Task: estimate the RPBE//rev-vdW-DF2 result for O2 adsorbed on Ir(111) precovered with 1.9 (MeCp) per nm² (1.61 nm² cell) (remark: the same calculation in rev-vdW-DF2 missed its lab check on clean surfaces; the clean surface's cell may differ in width).
Answer: E_ads − E_ads(clean surface), positive if weaker -0.08 eV

Q: What does RPBE//rev-vdW-DF2 give for RuCp2 adsorbed on Ru(0001) precovered with 3.8 NH per nm² (supercell area of 1.59 nm²) (remark: the same calculation in rev-vdW-DF2 missed its lab check on clean surfaces; it binds differently on the clean surface)?
A: The E_ads − E_ads(clean surface), positive if weaker is -0.37 eV.